First-principles data

Formula; Space group; System; Method; Result
SrAu2F8; Pnnm; 197Au Mössbauer resonance; r²SCAN; "QS(Au) -2.01 mm/s; electric field gradient (EFG) Vzz at gold nuclei -18.8 ×10²¹ V/m²; η of the EFG at Au 0.23"
Y2MnAuC; P4/mmm; 197Au Mössbauer resonance; r²SCAN; "QS(Au) 0.95 mm/s; electric field gradient (EFG) Vzz at gold nuclei 8.99 ×10²¹ V/m²; η of the EFG at Au 0.00"
Ir2S3; R-3c; 193Ir Mössbauer resonance; r²SCAN; "QS(Ir) 0.54 mm/s; electric field gradient (EFG) Vzz at iridium nuclei 3.48 ×10²¹ V/m²; η of the EFG at Ir 0.00"
Mg4IrPdIn2; P-6m2; 193Ir Mössbauer spectrum; r²SCAN; "QS(Ir) -0.35 mm/s; electric field gradient (EFG) Vzz at iridium nuclei -2.30 ×10²¹ V/m²; η of the EFG at Ir 0.00"
Sr8MgAu2; C2/m; 197Au Mössbauer spectrum; r²SCAN; "QS(Au) -0.74 mm/s; electric field gradient (EFG) Vzz at gold nuclei -6.74 ×10²¹ V/m²; η of the EFG at Au 0.46"
HfCuAu2; Pmmn; 197Au Mössbauer spectrum; r²SCAN; "QS(Au) 0.99 mm/s; electric field gradient (EFG) Vzz at gold nuclei 9.33 ×10²¹ V/m²; η of the EFG at Au 0.16"
YbAu; Pnma; 197Au Mössbauer resonance; r²SCAN; "QS(Au) 1.51 mm/s; electric field gradient (EFG) Vzz at gold nuclei 13.8 ×10²¹ V/m²; η of the EFG at Au 0.41"
Sr6AlIr2O12; C2/m; 193Ir Mössbauer resonance; r²SCAN; "QS(Ir) -0.28 mm/s; electric field gradient (EFG) Vzz at iridium nuclei -1.59 ×10²¹ V/m²; η of the EFG at Ir 0.88"
MgAg6Au; P4/mmm; 197Au Mössbauer resonance; r²SCAN; "QS(Au) 0.47 mm/s; electric field gradient (EFG) Vzz at gold nuclei 4.45 ×10²¹ V/m²; η of the EFG at Au 0.00"
ScCu2Au; Pmmn; 197Au Mössbauer resonance; r²SCAN; "QS(Au) -1.44 mm/s; electric field gradient (EFG) Vzz at gold nuclei -12.0 ×10²¹ V/m²; η of the EFG at Au 0.90"
LaIrAl4; Pmma; 193Ir Mössbauer resonance; r²SCAN; "QS(Ir) -1.77 mm/s; electric field gradient (EFG) Vzz at iridium nuclei -11.5 ×10²¹ V/m²; η of the EFG at Ir 0.07"
TiAu2Zn6; C2/m; 197Au Mössbauer spectrum; r²SCAN; "QS(Au) 1.87 mm/s; electric field gradient (EFG) Vzz at gold nuclei 17.5 ×10²¹ V/m²; η of the EFG at Au 0.19"
ScAuZn; Immm; 197Au Mössbauer resonance; r²SCAN; "QS(Au) 4.42 mm/s; electric field gradient (EFG) Vzz at gold nuclei 41.6 ×10²¹ V/m²; η of the EFG at Au 0.07"
CuAuAl2Te4; Pmn21; 197Au Mössbauer spectrum; r2SCAN+rVV10; "QS(Au) -0.93 mm/s; electric field gradient (EFG) Vzz at gold nuclei -8.13 ×10²¹ V/m²; η of the EFG at Au 0.70"
SrPtAu; Imma; 197Au Mössbauer resonance; r²SCAN; "QS(Au) -3.26 mm/s; electric field gradient (EFG) Vzz at gold nuclei -30.4 ×10²¹ V/m²; η of the EFG at Au 0.24"
RhIr2Al3; P4/mmm; 193Ir Mössbauer resonance; r²SCAN; "QS(Ir) -0.18 mm/s; electric field gradient (EFG) Vzz at iridium nuclei -1.19 ×10²¹ V/m²; η of the EFG at Ir 0.00"
RbK2Au3P2; R-3m; 197Au Mössbauer resonance; r2SCAN+rVV10; "QS(Au) -5.61 mm/s; electric field gradient (EFG) Vzz at gold nuclei -52.8 ×10²¹ V/m²; η of the EFG at Au 0.09"
TiIr4Zn2Sn; P4/mmm; 193Ir Mössbauer spectrum; r²SCAN; "QS(Ir) 1.75 mm/s; electric field gradient (EFG) Vzz at iridium nuclei 11.3 ×10²¹ V/m²; η of the EFG at Ir 0.19"
Ni5Rh4Ir; C2/m; 193Ir Mössbauer resonance; r²SCAN; "QS(Ir) -0.52 mm/s; electric field gradient (EFG) Vzz at iridium nuclei -3.05 ×10²¹ V/m²; η of the EFG at Ir 0.80"
YPtAu; I4mm; 197Au Mössbauer resonance; r²SCAN; "QS(Au) -1.48 mm/s; electric field gradient (EFG) Vzz at gold nuclei -13.9 ×10²¹ V/m²; η of the EFG at Au 0.00"
MgHfIrPt; I-4m2; 193Ir Mössbauer resonance; r²SCAN; "QS(Ir) 0.63 mm/s; electric field gradient (EFG) Vzz at iridium nuclei 4.08 ×10²¹ V/m²; η of the EFG at Ir 0.00"
AuBi2; P-3m1; 197Au Mössbauer resonance; r2SCAN+rVV10; "QS(Au) 0.72 mm/s; electric field gradient (EFG) Vzz at gold nuclei 6.82 ×10²¹ V/m²; η of the EFG at Au 0.00"
La2Mg4IrAu; Amm2; 197Au Mössbauer spectrum; r²SCAN; "QS(Au) 3.03 mm/s; electric field gradient (EFG) Vzz at gold nuclei 27.0 ×10²¹ V/m²; η of the EFG at Au 0.60"
KSr2IrH8; P-3m1; 193Ir Mössbauer resonance; r²SCAN; "QS(Ir) -0.23 mm/s; electric field gradient (EFG) Vzz at iridium nuclei -1.52 ×10²¹ V/m²; η of the EFG at Ir 0.00"
Hf2Ir; Fd-3m; 193Ir Mössbauer resonance; r²SCAN; "QS(Ir) 4.29 mm/s; electric field gradient (EFG) Vzz at iridium nuclei 27.8 ×10²¹ V/m²; η of the EFG at Ir 0.00"
BaIr2GaP; I4mm; 193Ir Mössbauer resonance; r²SCAN; "QS(Ir) 2.31 mm/s; electric field gradient (EFG) Vzz at iridium nuclei 14.4 ×10²¹ V/m²; η of the EFG at Ir 0.51"
TaCoAu; I4mm; 197Au Mössbauer resonance; r²SCAN; "QS(Au) -1.31 mm/s; electric field gradient (EFG) Vzz at gold nuclei -12.3 ×10²¹ V/m²; η of the EFG at Au 0.09"
Rb4AgAuSb2; C2/m; 197Au Mössbauer resonance; r2SCAN+rVV10; "QS(Au) -5.10 mm/s; electric field gradient (EFG) Vzz at gold nuclei -48.1 ×10²¹ V/m²; η of the EFG at Au 0.02"
CaIr2Ga5; Immm; 193Ir Mössbauer resonance; r²SCAN; "QS(Ir) 2.99 mm/s; electric field gradient (EFG) Vzz at iridium nuclei 17.5 ×10²¹ V/m²; η of the EFG at Ir 0.82"
Nb2PtAu; Cmmm; 197Au Mössbauer resonance; r²SCAN; "QS(Au) -1.78 mm/s; electric field gradient (EFG) Vzz at gold nuclei -16.5 ×10²¹ V/m²; η of the EFG at Au 0.29"
Sc4MgIr2Cu; R-3m; 193Ir Mössbauer resonance; r²SCAN; "QS(Ir) -0.22 mm/s; electric field gradient (EFG) Vzz at iridium nuclei -1.40 ×10²¹ V/m²; η of the EFG at Ir 0.00"
LaAuBi; P6_3/mmc; 197Au Mössbauer resonance; r2SCAN+rVV10; "QS(Au) -1.28 mm/s; electric field gradient (EFG) Vzz at gold nuclei -12.0 ×10²¹ V/m²; η of the EFG at Au 0.00"